Simulation summary

the aqueous cleavage of the Hf-O bond of Hf(OH)3-OY(OH)2(H2O) (a cluster model of doped or mixed HfO2) by HF2⁻, 3 further explicit waters, etchant at 1 mol/L, a path on which the metal first binds the new group by ωB97M-V/SMD//B3LYP-D4 (remark: this method missed its lab check; includes the metal's uptake of water; the metal may hold too few waters; forms with a further bridge, which can be much lower, were left out) → Gibbs energy of the reactant complex relative to the separated reactants (25 °C) -101.1 kJ/mol, Gibbs energy of the first transition state relative to the separated reactants (Hf-F forms, 25 °C) -72.4 kJ/mol, Gibbs energy of the first intermediate relative to the separated reactants (with the bond whole and a new group other than water on the metal, 25 °C) -153.8 kJ/mol, Gibbs energy of the second transition state relative to the separated reactants (H transfer, 25 °C) -111.6 kJ/mol, Gibbs energy of the second intermediate relative to the separated reactants (with the bond whole and a new group other than water on the metal, 25 °C) -121.1 kJ/mol, Gibbs energy of the product complex relative to the separated reactants (25 °C) -163.4 kJ/mol
the aqueous cleavage of the Ge-Si bond of GeH(SiH3)F-SiH3 (a cluster model of SiGe) by water, 3 further explicit waters, in pure water, associative path by ωB97M-V/C-PCM//B3LYP-D4 (remark: this method missed its lab check) → Gibbs energy of the reactant complex relative to the separated reactants (25 °C) 16.5 kJ/mol, Gibbs energy of the first intermediate relative to the separated reactants (adduct, 25 °C) 12.4 kJ/mol, Gibbs energy of the second transition state relative to the separated reactants (Ge-Si breaks and H transfer, 25 °C) 177.4 kJ/mol, Gibbs energy of the second intermediate relative to the separated reactants (with the bond broken and a new group on the center, 25 °C) 171.5 kJ/mol, Gibbs energy of the third transition state relative to the separated reactants (2 H transfers, 25 °C) 169.7 kJ/mol, Gibbs energy of the product complex relative to the separated reactants (25 °C) 0.2 kJ/mol
aqueous cleavage of the Si-H bond of Si(SiH3)3-H (a cluster model of silicon) by F⁻ with NH4⁺, 3 additional explicit water molecules, 1 M preassociated etchant, associative pathway by r2SCAN-D4/SMD//B3LYP-D4 (remark: this method missed its lab check) → Gibbs energy of the reactant complex relative to the separated reactants (25 °C) 27.1 kJ/mol, Gibbs energy of the first transition state relative to the separated reactants (Si-F forms, 25 °C) 74.2 kJ/mol, Gibbs energy of the intermediate relative to the separated reactants (adduct, 25 °C) 65.7 kJ/mol, Gibbs energy of the second transition state relative to the separated reactants (Si-H breaks and H transfer, 25 °C) 89.3 kJ/mol, Gibbs energy of the product complex relative to the separated reactants (25 °C) 12.0 kJ/mol
H3O⁺-promoted hydrolysis of the Ge–O bond of the SiGe oxide model cluster Ge(OH)2F-OSiH3 in water, 3 additional explicit H₂O, etchant at 1 mol L⁻¹, associative reaction path by LC-ωPBE-D3(BJ)/SMD//B3LYP-D4 (remark: this method missed its lab check; probably too high, as the hydronium must stay beside the bond) → Gibbs energy of the reactant complex relative to the separated reactants (25 °C) 32.8 kJ/mol, Gibbs energy of the first transition state relative to the separated reactants (Ge-O forms, 25 °C) 50.6 kJ/mol, Gibbs energy of the first intermediate relative to the separated reactants (adduct, 25 °C) 37.6 kJ/mol, Gibbs energy of the second transition state relative to the separated reactants (2 H transfers, 25 °C) 50.7 kJ/mol, Gibbs energy of the second intermediate relative to the separated reactants (adduct, 25 °C) 51.6 kJ/mol, Gibbs energy of the third transition state relative to the separated reactants (Ge-O breaks, 25 °C) 57.4 kJ/mol
aqueous-phase Si-H cleavage reaction between HF and the Si(GeH3)2(OH)-H cluster representing SiGe, 3 additional explicit H₂O, etchant at 1 mol L⁻¹, associative reaction path by r2SCAN-D4/SMD//B3LYP-D4 (remark: this method missed its lab check) → Gibbs energy of the reactant complex relative to the separated reactants (25 °C) 12.4 kJ/mol, Gibbs energy of the first transition state relative to the separated reactants (Si-F forms and 2 H transfers, 25 °C) 50.3 kJ/mol, Gibbs energy of the intermediate relative to the separated reactants (adduct, 25 °C) 47.6 kJ/mol, Gibbs energy of the second transition state relative to the separated reactants (Si-H breaks and H transfer, 25 °C) 51.4 kJ/mol, Gibbs energy of the product complex relative to the separated reactants (25 °C) -72.1 kJ/mol
Ge(OH)2F-OSiH3 + OH⁻ reaction (aqueous, Ge-O cleavage, SiGe oxide cluster model), 3 additional explicit H₂O, etchant at 1 mol L⁻¹, associative reaction path by ωB97M-V/C-PCM//B3LYP-D4 (remark: this method missed its lab check) → Gibbs energy of the reactant complex relative to the separated reactants (25 °C) -29.7 kJ/mol, Gibbs energy of the first transition state relative to the separated reactants (Ge-O forms and 2 H transfers, 25 °C) -3.5 kJ/mol, Gibbs energy of the intermediate relative to the separated reactants (adduct, 25 °C) -73.9 kJ/mol, Gibbs energy of the second transition state relative to the separated reactants (Ge-O breaks, 25 °C) -22.0 kJ/mol, Gibbs energy of the product complex relative to the separated reactants (25 °C) -60.1 kJ/mol
Si–O bond scission in Si(CH3)2(OH)-OSiH3, a molecular model of low-k organosilicate glass, via acidic hydrolysis with H3O⁺ in water, 3 additional explicit H₂O, etchant at 1 mol L⁻¹, associative reaction path by r2SCAN-D4/SMD//B3LYP-D4 (remark: this method missed its lab check; probably too high, as the hydronium must stay beside the bond) → Gibbs energy of the reactant complex relative to the separated reactants (25 °C) 25.8 kJ/mol, Gibbs energy of the first transition state relative to the separated reactants (Si-O forms and H transfer, 25 °C) 100.5 kJ/mol, Gibbs energy of the intermediate relative to the separated reactants (adduct, 25 °C) 95.1 kJ/mol, Gibbs energy of the second transition state relative to the separated reactants (Si-O breaks and H transfer, 25 °C) 100.5 kJ/mol, Gibbs energy of the product complex relative to the separated reactants (25 °C) 42.4 kJ/mol
Hf–N bond breaking by OH⁻(aq) in the Hf(OH)3-NH2 cluster model of an oxidized Hf nitride surface, reactants plus 3 explicit H2O, etchant conc. 1 M, hydrolysis route by r2SCAN-D4/SMD//B3LYP-D4 (remark: this method missed its lab check; includes the metal's uptake of water; the metal may hold too few waters) → Gibbs energy of the reactant complex relative to the separated reactants (25 °C) -146.0 kJ/mol, Gibbs energy of the transition state relative to the separated reactants (Hf-N breaks, 25 °C) -102.9 kJ/mol, Gibbs energy of the product complex relative to the separated reactants (25 °C) -134.5 kJ/mol
aqueous cleavage of the Si-O bond of Si(OH)3-OSO2OH (a cluster model of SiO2 in sulfuric acid) by H3PO4, 3 additional explicit H₂O, etchant at 1 mol L⁻¹, associative reaction path by PBE0-D3(BJ)/SMD//B3LYP-D4 (remark: this method missed its lab check) → Gibbs energy of the reactant complex relative to the separated reactants (25 °C) -37.7 kJ/mol, Gibbs energy of the first transition state relative to the separated reactants (Si-O forms, 25 °C) 5.3 kJ/mol, Gibbs energy of the intermediate relative to the separated reactants (adduct, 25 °C) -2.2 kJ/mol, Gibbs energy of the product complex relative to the separated reactants (25 °C) -42.5 kJ/mol
the aqueous cleavage of the Si-N bond of Si(NH2)2(OH)-NHSiH3 (a cluster model of silicon nitride) by F⁻ with NH4⁺, 3 further explicit waters, etchant at 1 mol/L, its parts already together, associative path by PBE0-D3(BJ)/SMD//B3LYP-D4 (remark: this method missed its lab check) → Gibbs energy of the reactant complex relative to the separated reactants (25 °C) 4.5 kJ/mol, Gibbs energy of the first transition state relative to the separated reactants (Si-F forms, 25 °C) 44.5 kJ/mol, Gibbs energy of the first intermediate relative to the separated reactants (adduct, 25 °C) 27.3 kJ/mol, Gibbs energy of the second intermediate relative to the separated reactants (adduct, 25 °C) -14.6 kJ/mol, Gibbs energy of the third intermediate relative to the separated reactants (adduct, 25 °C) 5.3 kJ/mol, Gibbs energy of the fourth transition state relative to the separated reactants (H transfer, 25 °C) 32.9 kJ/mol
Si-Si oxidation step for SiGe in aqueous H2O2 (cluster model: SiH(GeH3)2-SiH3), microsolvated by 3 additional waters, 1 mol/L etchant, concerted oxidation by PBE0-D3(BJ)/SMD//B3LYP-D4 (remark: this method missed its lab check) → Gibbs energy of the reactant complex relative to the separated reactants (25 °C) 27.8 kJ/mol, Gibbs energy of the transition state relative to the separated reactants (2 Si-O bonds form, Si-Si breaks, O-O breaks and 4 H transfers, 25 °C) 119.8 kJ/mol, Gibbs energy of the product complex relative to the separated reactants (25 °C) -431.5 kJ/mol
aqueous cleavage of the Si-N bond of Si(OSi(OH)3)(OH)2-NHSiH3 (a cluster model of nitride with silica on it) by water, associative mechanism, in pure water, 3 extra water molecules treated explicitly by LC-ωPBE-D3(BJ)/SMD//B3LYP-D4 (remark: this method missed its lab check) → Gibbs energy of the reactant complex relative to the separated reactants (25 °C) 5.5 kJ/mol, Gibbs energy of the first transition state relative to the separated reactants (Si-O forms, 25 °C) 76.6 kJ/mol, Gibbs energy of the first intermediate relative to the separated reactants (adduct, 25 °C) 65.6 kJ/mol, Gibbs energy of the second intermediate relative to the separated reactants (adduct, 25 °C) 19.9 kJ/mol, Gibbs energy of the third transition state relative to the separated reactants (Si-N breaks, 25 °C) 26.1 kJ/mol, Gibbs energy of the product complex relative to the separated reactants (25 °C) -22.4 kJ/mol
the aqueous cleavage of the Si-N bond of SiF3-N(SiH3)2 (a cluster model of silicon nitride) by NH2O⁻, 3 further explicit waters, etchant at 1 mol/L, associative path by PBE0-D3(BJ)/SMD//B3LYP-D4 (remark: this method missed its lab check) → Gibbs energy of the reactant complex relative to the separated reactants (25 °C) 288.1 kJ/mol, Gibbs energy of the first intermediate relative to the separated reactants (adduct, 25 °C) -23.6 kJ/mol, Gibbs energy of the second transition state relative to the separated reactants (Si-O forms and H transfer, 25 °C) -10.7 kJ/mol, Gibbs energy of the second intermediate relative to the separated reactants (adduct, 25 °C) -62.1 kJ/mol, Gibbs energy of the third transition state relative to the separated reactants (Si-N breaks, 25 °C) -39.8 kJ/mol, Gibbs energy of the third intermediate relative to the separated reactants (adduct, 25 °C) -82.2 kJ/mol
aqueous cleavage of the Si-Si bond of SiH2-SiH2 in the ring SiH2(SiH2)5 (a cluster model of amorphous silicon) by water, associative mechanism, in pure water, 3 extra water molecules treated explicitly by ωB97M-V/SMD//B3LYP-D4 (remark: this method missed its lab check) → Gibbs energy of the reactant complex relative to the separated reactants (25 °C) 21.4 kJ/mol, Gibbs energy of the first intermediate relative to the separated reactants (adduct, 25 °C) 117.1 kJ/mol, Gibbs energy of the second transition state relative to the separated reactants (Si-Si breaks, 25 °C) 130.2 kJ/mol, Gibbs energy of the second intermediate relative to the separated reactants (with the bond broken and a new group on the center, 25 °C) 109.8 kJ/mol, Gibbs energy of the product complex relative to the separated reactants (25 °C) -39.4 kJ/mol
the aqueous cleavage of the Ga-N bond of Ga(OH)2(H2O)-NHGa(OH)2(H2O) (a cluster model of GaN) by NH2OH (by its O), 3 further explicit waters, etchant at 1 mol/L, a path on which the metal first binds the new group by LC-ωPBE-D3(BJ)/SMD//B3LYP-D4 (remark: this method missed its lab check; includes the metal's uptake of water; the metal may hold too few waters; forms with a further bridge, which can be much lower, were left out) → Gibbs energy of the reactant complex relative to the separated reactants (25 °C) -17.6 kJ/mol, Gibbs energy of the first transition state relative to the separated reactants (Ga-O forms, 25 °C) 30.4 kJ/mol, Gibbs energy of the intermediate relative to the separated reactants (with the bond whole and a new group other than water on the metal, 25 °C) -7.4 kJ/mol, Gibbs energy of the second transition state relative to the separated reactants (Ga-N breaks, 25 °C) 49.5 kJ/mol, Gibbs energy of the product complex relative to the separated reactants (25 °C) -28.0 kJ/mol
aqueous cleavage of the Si-H bond of Si(SiH3)3-H (a cluster model of silicon) by HF with HCl, 3 additional explicit water molecules, 1 M preassociated etchant, direct pathway without adduct formation by ωB97M-V/C-PCM//B3LYP-D4 (remark: this method missed its lab check) → Gibbs energy of the reactant complex relative to the separated reactants (25 °C) 36.5 kJ/mol, Gibbs energy of the transition state relative to the separated reactants (Si-F forms, Si-H breaks and 2 H transfers, 25 °C) 107.8 kJ/mol, Gibbs energy of the product complex relative to the separated reactants (25 °C) -37.0 kJ/mol